Simulation summary

When F2 O1 in Aea2 is calculated with rev-vdW-DF2, the density is 1.87 g/cm³ and the energy above competing phases is 116 meV/atom.
We ran DFT-r2SCAN on Cs1 Hg1 Sb1 in Pbca and found that its density is 6.29 g/cm³, its energy above competing phases is 66 meV/atom and its cohesive energy is 1.65 eV/atom.
When Cs3 Mg3 O16 V1 W3 in R3c is calculated with r2SCAN+U, the density is 4.75 g/cm³ and the energy above competing phases is 43 meV/atom.
When Bi2 Ca3 O2 Sr1 in Fmm2 is calculated with rev-vdW-DF2, the density is 5.32 g/cm³, the energy above competing phases is 125 meV/atom and the states at Fermi level is 0.11 per eV per atom.
When AlN in Pmn21 is calculated with DFT-r2SCAN, the density is 3.22 g/cm³, the energy above competing phases is 27 meV/atom and the cohesive energy is 5.79 eV/atom. Experiment gives AlN (P63mc) a cohesive energy of 263.6 kcal/mol. Experiment gives AlN (phase not stated) a density of 3.26 g/cm³ (298 K, hexagonal).
We ran DFT-r2SCAN on TbB12 in Fm-3m and found that its density is 4.55 g/cm³, its energy above competing phases is -10 meV/atom and its states at Fermi level is 0.07 per eV per atom. When TbB12 (Fm-3m) is measured, the density is 4.536 g/cm³ (X-ray density).
We ran DFT-r2SCAN on CaY3CO3 in Pm-3m and found that its density is 5.25 g/cm³, its energy above competing phases is 11 meV/atom, its cohesive energy is 6.41 eV/atom and its states at Fermi level is 0.17 per eV per atom.
When Zn2TiNbO6 in R-3 is calculated with DFT-r2SCAN, the density is 4.76 g/cm³, the energy above competing phases is 66 meV/atom and the cohesive energy is 5.57 eV/atom.
We ran DFT-r2SCAN on alpha-B2O3 in P3121 and found that its density is 2.53 g/cm³, its energy above competing phases is -1885 meV/atom and its cohesive energy is 6.69 eV/atom. Experimentally, B2O3 (P3121) has a density of 2.56 g/cm³ (B2O3-I (hexagonal)) and a cohesive energy of 6.4718 eV per atom (hexagonal, 0 K).
When Cu4 Si1 in I4/m is calculated with DFT-r2SCAN, the density is 8.13 g/cm³, the energy above competing phases is 32 meV/atom, the cohesive energy is 4.10 eV/atom and the states at Fermi level is 0.24 per eV per atom. In experiments on Cu4 Si1 (phase not stated), the density is 7.53 g/cm³.
When Mo1 O3 in R3m is calculated with r2SCAN+rVV10, the density is 4.24 g/cm³, the energy above competing phases is 30 meV/atom and the cohesive energy is 5.70 eV/atom. When Mo1 O3 (orthorhombic, Pnma) is measured, the density is 4.71 g/cm³ and the cohesive energy is 2136 kJ/mol (atomization energy at 0 K).
When Ba2 O5 Y2 in C2/m is calculated with DFT-r2SCAN, the density is 5.66 g/cm³, the energy above competing phases is 56 meV/atom and the cohesive energy is 6.29 eV/atom.
When MnFeNi6 in P4/mmm is calculated with DFT-r2SCAN, the density is 8.72 g/cm³, the energy above competing phases is 57 meV/atom, the cohesive energy is 4.60 eV/atom and the states at Fermi level is 0.87 per eV per atom.
When Bi2 Hf4 Nb1 Pt1 in I4/mcm is calculated with DFT-r2SCAN, the density is 14.02 g/cm³, the energy above competing phases is 42 meV/atom, the cohesive energy is 5.71 eV/atom and the states at Fermi level is 0.70 per eV per atom.
When Ge1 Pb1 Se1 Te1 in Cm is calculated with r2SCAN+rVV10, the density is 7.17 g/cm³, the energy above competing phases is 31 meV/atom and the cohesive energy is 3.41 eV/atom.
When Ge1 La1 O6 Sb1 in P312 is calculated with DFT-r2SCAN, the density is 5.97 g/cm³, the energy above competing phases is -37 meV/atom and the cohesive energy is 5.41 eV/atom.